## isolated system of one neutral aluminum atom and one neutral barium atom, most stable electronic state found, E = 0 for the dissociated atoms
scalar-relativistic LDA results
remark: not checked against measurements
potential energy of interaction with the atoms 0.25 Å apart: 7633.6 eV
potential energy of interaction with the atoms 0.3 Å apart: 5082.1 eV
potential energy of interaction with the atoms 0.35 Å apart: 3486.2 eV
potential energy of interaction with the atoms 0.4 Å apart: 2444.0 eV
potential energy of interaction with the atoms 0.45 Å apart: 1765.4 eV
potential energy of interaction with the atoms 0.5 Å apart: 1316.4 eV

## isolated neutral Te–Te diatomic system, most stable electronic state found, E = 0 for the dissociated atoms
scalar-relativistic PBE0 results
remark: not checked against measurements
potential energy of interaction with the atoms 1.4 Å apart: 61.97 eV
potential energy of interaction with the atoms 1.5 Å apart: 41.79 eV
potential energy of interaction with the atoms 1.6 Å apart: 27.65 eV
potential energy of interaction with the atoms 1.8 Å apart: 10.59 eV
potential energy of interaction with the atoms 2 Å apart: 2.267 eV
potential energy of interaction with the atoms 2.2 Å apart: -1.470 eV

## isolated system of one neutral iron atom and one neutral strontium atom, most stable electronic state found, E = 0 for the dissociated atoms
scalar-relativistic PBE0 results
remark: not checked against measurements
potential energy of interaction with the atoms 0.6 Å apart: 905.5 eV
potential energy of interaction with the atoms 0.7 Å apart: 528.7 eV
potential energy of interaction with the atoms 0.8 Å apart: 300.7 eV
potential energy of interaction with the atoms 0.9 Å apart: 174.5 eV
potential energy of interaction with the atoms 1 Å apart: 104.7 eV
potential energy of interaction with the atoms 1.1 Å apart: 64.34 eV

## isolated system of one neutral silicon atom and one neutral barium atom, most stable electronic state found, E = 0 for the dissociated atoms
scalar-relativistic ωB97M-V results
remark: not checked against measurements
potential energy of interaction with the atoms 2 Å apart: 1.856 eV
potential energy of interaction with the atoms 2.2 Å apart: 0.070 eV
potential energy of interaction with the atoms 2.4 Å apart: -0.610 eV

## isolated system of one neutral sulfur atom and one neutral selenium atom, most stable electronic state found, E = 0 for the dissociated atoms
scalar-relativistic Hartree-Fock results
remark: not checked against measurements
potential energy of interaction with the atoms 0.2 Å apart: 10208.5 eV
potential energy of interaction with the atoms 0.25 Å apart: 6299.1 eV
potential energy of interaction with the atoms 0.3 Å apart: 4079.0 eV
potential energy of interaction with the atoms 0.35 Å apart: 2777.9 eV
potential energy of interaction with the atoms 0.4 Å apart: 1981.9 eV
potential energy of interaction with the atoms 0.45 Å apart: 1466.8 eV

## isolated system of one neutral chromium atom and one neutral tellurium atom, most stable electronic state found, E = 0 for the dissociated atoms
scalar-relativistic MP2 results
remark: not checked against measurements
potential energy of interaction with the atoms 1 Å apart: 171.0 eV
potential energy of interaction with the atoms 1.1 Å apart: 110.5 eV
potential energy of interaction with the atoms 1.2 Å apart: 71.22 eV
potential energy of interaction with the atoms 1.3 Å apart: 47.76 eV
potential energy of interaction with the atoms 1.4 Å apart: 31.17 eV
potential energy of interaction with the atoms 1.5 Å apart: 20.32 eV

## an isolated pair of neutral Zr and Pt atoms, lowest electronic state found, relative to the separate atoms
scalar-relativistic PBE0 results
remark: not checked against measurements
potential energy of interaction with the atoms 0.8 Å apart: 659.3 eV
potential energy of interaction with the atoms 0.9 Å apart: 393.6 eV
potential energy of interaction with the atoms 1 Å apart: 237.4 eV

## isolated system of one neutral phosphorus atom and one neutral rubidium atom, most stable electronic state found, E = 0 for the dissociated atoms
scalar-relativistic PBE0 results
remark: not checked against measurements
potential energy of interaction with the atoms 1.8 Å apart: 4.637 eV
potential energy of interaction with the atoms 2 Å apart: 2.166 eV
potential energy of interaction with the atoms 2.2 Å apart: 0.976 eV
potential energy of interaction with the atoms 2.4 Å apart: -0.194 eV
potential energy of interaction with the atoms 2.6 Å apart: -0.778 eV

## an isolated pair of neutral He and W atoms, lowest electronic state found, relative to the separate atoms
scalar-relativistic CCSD(T) results
remark: not checked against measurements; lacks spin-orbit coupling, which matters here
potential energy of interaction with the atoms 2 Å apart: 0.613 eV
potential energy of interaction with the atoms 2.2 Å apart: 0.387 eV
potential energy of interaction with the atoms 2.4 Å apart: 0.244 eV
potential energy of interaction with the atoms 2.6 Å apart: 0.150 eV
potential energy of interaction with the atoms 2.8 Å apart: 0.088 eV
potential energy of interaction with the atoms 3 Å apart: 0.048 eV

## isolated system of one neutral nitrogen atom and one neutral tungsten atom, most stable electronic state found, E = 0 for the dissociated atoms
scalar-relativistic LDA results
remark: not checked against measurements
potential energy of interaction with the atoms 0.2 Å apart: 8160.2 eV
potential energy of interaction with the atoms 0.25 Å apart: 4978.9 eV
potential energy of interaction with the atoms 0.3 Å apart: 3237.4 eV
potential energy of interaction with the atoms 0.35 Å apart: 2170.4 eV
potential energy of interaction with the atoms 0.4 Å apart: 1493.3 eV
potential energy of interaction with the atoms 0.45 Å apart: 1056.8 eV

## isolated system of one neutral niobium atom and one neutral xenon atom, most stable electronic state found, E = 0 for the dissociated atoms
scalar-relativistic MP2 results
remark: not checked against measurements
potential energy of interaction with the atoms 1.4 Å apart: 61.63 eV
potential energy of interaction with the atoms 1.5 Å apart: 42.25 eV
potential energy of interaction with the atoms 1.6 Å apart: 28.92 eV
potential energy of interaction with the atoms 1.8 Å apart: 13.46 eV
potential energy of interaction with the atoms 2 Å apart: 5.929 eV
potential energy of interaction with the atoms 2.2 Å apart: 2.393 eV

## isolated system of one neutral silicon atom and one neutral rubidium atom, most stable electronic state found, E = 0 for the dissociated atoms
scalar-relativistic ωB97M-V results
remark: not checked against measurements
potential energy of interaction with the atoms 0.5 Å apart: 1072.9 eV
potential energy of interaction with the atoms 0.6 Å apart: 606.0 eV
potential energy of interaction with the atoms 0.7 Å apart: 365.9 eV
potential energy of interaction with the atoms 0.8 Å apart: 237.8 eV
potential energy of interaction with the atoms 0.9 Å apart: 162.4 eV
potential energy of interaction with the atoms 1 Å apart: 112.7 eV

## isolated system of one neutral titanium atom and one neutral molybdenum atom, most stable electronic state found, E = 0 for the dissociated atoms
scalar-relativistic LDA results
remark: not checked against measurements
potential energy of interaction with the atoms 0.25 Å apart: 9575.4 eV
potential energy of interaction with the atoms 0.3 Å apart: 6367.7 eV
potential energy of interaction with the atoms 0.35 Å apart: 4286.2 eV
potential energy of interaction with the atoms 0.4 Å apart: 2967.5 eV
potential energy of interaction with the atoms 0.45 Å apart: 2129.2 eV
potential energy of interaction with the atoms 0.5 Å apart: 1563.2 eV

## isolated neutral Al–Al diatomic system, most stable electronic state found, E = 0 for the dissociated atoms
scalar-relativistic r²SCAN results
remark: not checked against measurements
potential energy of interaction with the atoms 0.1 Å apart: 12486.2 eV
potential energy of interaction with the atoms 0.125 Å apart: 8767.8 eV
potential energy of interaction with the atoms 0.15 Å apart: 6472.0 eV
potential energy of interaction with the atoms 0.2 Å apart: 3828.0 eV
potential energy of interaction with the atoms 0.25 Å apart: 2413.0 eV
potential energy of interaction with the atoms 0.3 Å apart: 1602.1 eV

## an isolated pair of neutral Cr and Nb atoms, lowest electronic state found, relative to the separate atoms
scalar-relativistic Hartree-Fock results
remark: not checked against measurements
potential energy of interaction with the atoms 0.6 Å apart: 926.5 eV
potential energy of interaction with the atoms 0.7 Å apart: 534.0 eV
potential energy of interaction with the atoms 0.8 Å apart: 300.3 eV
potential energy of interaction with the atoms 0.9 Å apart: 173.5 eV
potential energy of interaction with the atoms 1 Å apart: 103.6 eV
potential energy of interaction with the atoms 1.1 Å apart: 63.55 eV

## isolated system of one neutral silicon atom and one neutral thallium atom, most stable electronic state found, E = 0 for the dissociated atoms
scalar-relativistic r²SCAN results
remark: not checked against measurements; lacks spin-orbit coupling, which matters here
potential energy of interaction with the atoms 1 Å apart: 136.2 eV
potential energy of interaction with the atoms 1.1 Å apart: 86.83 eV
potential energy of interaction with the atoms 1.2 Å apart: 56.26 eV
potential energy of interaction with the atoms 1.3 Å apart: 36.78 eV
potential energy of interaction with the atoms 1.4 Å apart: 24.03 eV
potential energy of interaction with the atoms 1.5 Å apart: 15.51 eV